Calculations on an isolated pair of neutral O and Co atoms (lowest electronic state found, spin-unrestricted) with scalar-relativistic r2SCAN yield a spin-squared expectation value ⟨S²⟩ at 0.125 Å of 0.77, a spin-squared expectation value ⟨S²⟩ at 0.15 Å of 0.80, a spin-squared expectation value ⟨S²⟩ at 0.2 Å of 0.78, a spin-squared expectation value ⟨S²⟩ at 0.25 Å of 0.78, a spin-squared expectation value ⟨S²⟩ at 0.3 Å of 0.78 and a spin-squared expectation value ⟨S²⟩ at 0.35 Å of 0.78.

Calculations on the strontium–molybdenum neutral-atom pair in isolation (lowest electronic state found, unrestricted calculation) with scalar-relativistic r2SCAN yield a spin-squared expectation value ⟨S²⟩ at 0.8 Å of 0.00, a spin-squared expectation value ⟨S²⟩ at 0.9 Å of 0.00, a spin-squared expectation value ⟨S²⟩ at 1 Å of 2.01, a spin-squared expectation value ⟨S²⟩ at 1.1 Å of 2.01, a spin-squared expectation value ⟨S²⟩ at 1.2 Å of 2.01 and a spin-squared expectation value ⟨S²⟩ at 1.3 Å of 2.01.

Calculations on the lithium–scandium neutral-atom pair in isolation (lowest electronic state found, unrestricted calculation) with scalar-relativistic r2SCAN yield a spin-squared expectation value ⟨S²⟩ at 0.07 Å of 12, a spin-squared expectation value ⟨S²⟩ at 0.1 Å of 6.00, a spin-squared expectation value ⟨S²⟩ at 0.125 Å of 6.00, a spin-squared expectation value ⟨S²⟩ at 0.15 Å of 6.00, a spin-squared expectation value ⟨S²⟩ at 0.2 Å of 2.00 and a spin-squared expectation value ⟨S²⟩ at 0.25 Å of 2.00.

With scalar-relativistic r2SCAN, we obtain for the zirconium–tin neutral-atom pair in isolation (lowest electronic state found, unrestricted calculation) a spin-squared expectation value ⟨S²⟩ at 1.3 Å of 2.02, a spin-squared expectation value ⟨S²⟩ at 1.4 Å of 2.02, a spin-squared expectation value ⟨S²⟩ at 1.5 Å of 2.01, a spin-squared expectation value ⟨S²⟩ at 1.6 Å of 2.01, a spin-squared expectation value ⟨S²⟩ at 1.8 Å of 2.02 and a spin-squared expectation value ⟨S²⟩ at 2 Å of 2.02.

Calculations on an isolated pair of neutral As and Xe atoms (lowest electronic state found, spin-unrestricted) with scalar-relativistic r2SCAN yield a spin-squared expectation value ⟨S²⟩ at 1.3 Å of 0.76, a spin-squared expectation value ⟨S²⟩ at 1.4 Å of 0.76, a spin-squared expectation value ⟨S²⟩ at 1.5 Å of 0.76, a spin-squared expectation value ⟨S²⟩ at 1.6 Å of 0.76, a spin-squared expectation value ⟨S²⟩ at 1.8 Å of 0.76 and a spin-squared expectation value ⟨S²⟩ at 2 Å of 0.76.

Calculations on the potassium–indium neutral-atom pair in isolation (lowest electronic state found, unrestricted calculation) with scalar-relativistic r2SCAN yield a spin-squared expectation value ⟨S²⟩ at 0.6 Å of 2.05, a spin-squared expectation value ⟨S²⟩ at 0.7 Å of 2.01, a spin-squared expectation value ⟨S²⟩ at 0.8 Å of 2.01, a spin-squared expectation value ⟨S²⟩ at 0.9 Å of 2.02, a spin-squared expectation value ⟨S²⟩ at 1 Å of 2.02 and a spin-squared expectation value ⟨S²⟩ at 1.1 Å of 2.01.

With scalar-relativistic r2SCAN, we obtain for the neon–yttrium neutral-atom pair in isolation (lowest electronic state found, unrestricted calculation) a spin-squared expectation value ⟨S²⟩ at 0.2 Å of 0.75, a spin-squared expectation value ⟨S²⟩ at 0.25 Å of 0.75, a spin-squared expectation value ⟨S²⟩ at 0.3 Å of 0.75, a spin-squared expectation value ⟨S²⟩ at 0.35 Å of 0.75, a spin-squared expectation value ⟨S²⟩ at 0.4 Å of 0.75 and a spin-squared expectation value ⟨S²⟩ at 0.45 Å of 0.75.

With scalar-relativistic r2SCAN, we obtain for the sulfur–osmium neutral-atom pair in isolation (lowest electronic state found, unrestricted calculation) a spin-squared expectation value ⟨S²⟩ at 0.7 Å of 2.01, a spin-squared expectation value ⟨S²⟩ at 0.8 Å of 2.01, a spin-squared expectation value ⟨S²⟩ at 0.9 Å of 2.02, a spin-squared expectation value ⟨S²⟩ at 1 Å of 2.01, a spin-squared expectation value ⟨S²⟩ at 1.1 Å of 2.01 and a spin-squared expectation value ⟨S²⟩ at 1.2 Å of 0.00.

With scalar-relativistic r2SCAN, we obtain for the titanium–tungsten neutral-atom pair in isolation (lowest electronic state found, unrestricted calculation) a spin-squared expectation value ⟨S²⟩ at 0.3 Å of 2.02, a spin-squared expectation value ⟨S²⟩ at 0.35 Å of 0.00, a spin-squared expectation value ⟨S²⟩ at 0.4 Å of 0.00, a spin-squared expectation value ⟨S²⟩ at 0.45 Å of 0.00, a spin-squared expectation value ⟨S²⟩ at 0.5 Å of 0.00 and a spin-squared expectation value ⟨S²⟩ at 0.6 Å of 0.00.

With scalar-relativistic r2SCAN, we obtain for the nitrogen–krypton neutral-atom pair in isolation (lowest electronic state found, unrestricted calculation) a spin-squared expectation value ⟨S²⟩ at 0.9 Å of 0.75, a spin-squared expectation value ⟨S²⟩ at 1 Å of 0.75, a spin-squared expectation value ⟨S²⟩ at 1.1 Å of 0.75, a spin-squared expectation value ⟨S²⟩ at 1.2 Å of 0.76, a spin-squared expectation value ⟨S²⟩ at 1.3 Å of 0.76 and a spin-squared expectation value ⟨S²⟩ at 1.4 Å of 0.76.

Calculations on the titanium–lutetium neutral-atom pair in isolation (lowest electronic state found, unrestricted calculation) with scalar-relativistic r2SCAN yield a spin-squared expectation value ⟨S²⟩ at 0.7 Å of 0.76, a spin-squared expectation value ⟨S²⟩ at 0.8 Å of 3.75, a spin-squared expectation value ⟨S²⟩ at 0.9 Å of 0.76, a spin-squared expectation value ⟨S²⟩ at 1 Å of 0.76, a spin-squared expectation value ⟨S²⟩ at 1.1 Å of 3.76 and a spin-squared expectation value ⟨S²⟩ at 1.2 Å of 3.76.

With scalar-relativistic r2SCAN, we obtain for the potassium–technetium neutral-atom pair in isolation (lowest electronic state found, unrestricted calculation) a spin-squared expectation value ⟨S²⟩ at 0.25 Å of 2.15, a spin-squared expectation value ⟨S²⟩ at 0.3 Å of 6.01, a spin-squared expectation value ⟨S²⟩ at 0.35 Å of 6.00, a spin-squared expectation value ⟨S²⟩ at 0.4 Å of 2.02, a spin-squared expectation value ⟨S²⟩ at 0.45 Å of 0.00 and a spin-squared expectation value ⟨S²⟩ at 0.5 Å of 0.00.

Calculations on the zirconium–barium neutral-atom pair in isolation (lowest electronic state found, unrestricted calculation) with scalar-relativistic r2SCAN yield a spin-squared expectation value ⟨S²⟩ at 0.8 Å of 2.01, a spin-squared expectation value ⟨S²⟩ at 0.9 Å of 2.01, a spin-squared expectation value ⟨S²⟩ at 1 Å of 2.01, a spin-squared expectation value ⟨S²⟩ at 1.1 Å of 2.02, a spin-squared expectation value ⟨S²⟩ at 1.2 Å of 2.02 and a spin-squared expectation value ⟨S²⟩ at 1.3 Å of 6.01.

Calculations on the helium–selenium neutral-atom pair in isolation (lowest electronic state found, unrestricted calculation) with scalar-relativistic r2SCAN yield a spin-squared expectation value ⟨S²⟩ at 0.7 Å of 0.00, a spin-squared expectation value ⟨S²⟩ at 0.8 Å of 0.00, a spin-squared expectation value ⟨S²⟩ at 0.9 Å of 0.00, a spin-squared expectation value ⟨S²⟩ at 1 Å of 0.00, a spin-squared expectation value ⟨S²⟩ at 1.1 Å of 0.00 and a spin-squared expectation value ⟨S²⟩ at 1.2 Å of 0.00.

Calculations on the beryllium–ruthenium neutral-atom pair in isolation (lowest electronic state found, unrestricted calculation) with scalar-relativistic r2SCAN yield a spin-squared expectation value ⟨S²⟩ at 0.125 Å of 0.00, a spin-squared expectation value ⟨S²⟩ at 0.15 Å of 0.00, a spin-squared expectation value ⟨S²⟩ at 0.2 Å of 0.00, a spin-squared expectation value ⟨S²⟩ at 0.25 Å of 0.00, a spin-squared expectation value ⟨S²⟩ at 0.3 Å of 0.00 and a spin-squared expectation value ⟨S²⟩ at 0.35 Å of 0.00.

Calculations on the hydrogen–krypton neutral-atom pair in isolation (lowest electronic state found, unrestricted calculation) with scalar-relativistic r2SCAN yield a spin-squared expectation value ⟨S²⟩ at 0.25 Å of 0.75, a spin-squared expectation value ⟨S²⟩ at 0.3 Å of 0.75, a spin-squared expectation value ⟨S²⟩ at 0.35 Å of 0.75, a spin-squared expectation value ⟨S²⟩ at 0.4 Å of 0.75, a spin-squared expectation value ⟨S²⟩ at 0.45 Å of 0.75 and a spin-squared expectation value ⟨S²⟩ at 0.5 Å of 0.75.